Calculated properties

hydroxylated monoclinic ZrO$_{2}$ ($\bar{1}$11) facet with 4.5 μ-OH groups per nm², Zr atom (in C2H6NZr; bonded to N, and to 4 O of the surface) of the adsorbed product of the step O-H* + (O)2Zr(NMe2)2* → (O)3Zr(NMe2)* + HNMe2 (earlier: Zr(NMe2)4 binds at O-H and loses NMe2 as HNMe2, then the grafted group loses NMe2 as HNMe2 to another O-H), adsorbed at an areal density of 0.75/nm² | r²SCAN ΔSCF on r²SCAN+rVV10 geometries (remark: not checked against measurements; the product may have lower forms; less sure for a transition metal in a compound) | Zr 3d5/2 chemical shift relative to Zr bonded to 4 N in gaseous Zr(N(CH3)2)4: -0.23 eV | initial-state part of the Zr 3d5/2 shift (relative to Zr bonded to 4 N in gaseous Zr(NMe2)4): 0.42 eV | final-state (screening) part of the Zr 3d5/2 shift (relative to Zr bonded to 4 N in gaseous Zr(NMe2)4): -0.65 eV